Se adsorbed on free-standing single-layer 2H-MoS<sub>2</sub> by HSE06 -> q at E<sub>F</sub> = E<sub>VBM</sub> + E<sub>g</sub>/2 0.00 e, only stable charge state 0.00 e
adsorbed SiBrCl on Si-terminated TaSi<sub>2</sub>(10-12) by rev-vdW-DF2 (remark: this method missed its lab check) -> reaction energy of formation from gaseous HCl, SiH<sub>4</sub>, HBr and H<sub>2</sub> -2.22 eV
the gas-phase dissociative ionization e⁻ + InMe(OAc) → In(OAc) + CH3⁺ + 2 e⁻ by r2SCAN-D4//ωB97X-D3(BJ) (remark: not checked against measurements) -> thermochemical threshold E<sub>th</sub>(0 K) 10.88 eV
bare NiSi(010), in the setting Pnma, whose b is the shortest axis, in the lower form that is left once adsorbed HI is removed by r2SCAN+rVV10 (remark: the thin slab distorts) -> work function 4.69 eV
gaseous Rh(thd)(CO), name: carbonyl(2,2,6,6-tetramethyl-3,5-heptanedionato)rhodium by ωB97M-V without VV10//ωB97X-D3(BJ) -> total dipole moment 2.79 D
aqueous cleavage of the Si-O bond of SiF2-O in the ring SiF2O(SiH2O)3 (a cluster model of SiO2) by HF, 3 extra explicit H2O, [etchant] = 1 M, associative alternative to the lowest pathway found by LC-ωPBE-D3(BJ)/SMD//B3LYP-D4 (remark: this method missed its lab check) -> activation free energy at 25 °C (largest rise from the reactants or any earlier minimum) 47.7 kJ mol⁻¹
O at an interstitial site in amorphous In-Ga-Zn oxide (In:Ga:Zn = 1:4:1 at. ratio), peroxide site, bond lengths at q = 0: O(1)–Ga 1.92 Å, O(1)–Ga 1.95 Å, O(2)–Zn 2.07 Å, O(2)–In 2.25 Å by DD-PBE0 (remark: a learned potential made the glass; not checked against measurements, and a related check on crystals missed; a single hole may be bound too weakly; one site in one model) -> U_eff -0.34 eV
alpha-quartz SiO2 [P3221], vacancy of Si next to interstitial H, charge -2, spin 1/2, about C1 symmetry, nucleus: O with 1 Si at 1.64 Å, with the most spin by HSE06 -> isotropic ¹⁷O hyperfine constant A<sub>iso</sub> -45.5 MHz, ¹⁷O anisotropic HFCC A<sub>aniso</sub> (A∥ = A<sub>iso</sub> + 2A_aniso) -135 MHz, ¹⁷O C<sub>Q</sub> -13.5 MHz, electric field gradient asymmetry parameter 0.46, Voronoi spin population of the atom 0.883 electrons, net s-electron spin within the atom's projector augmented-wave sphere 0.012 electrons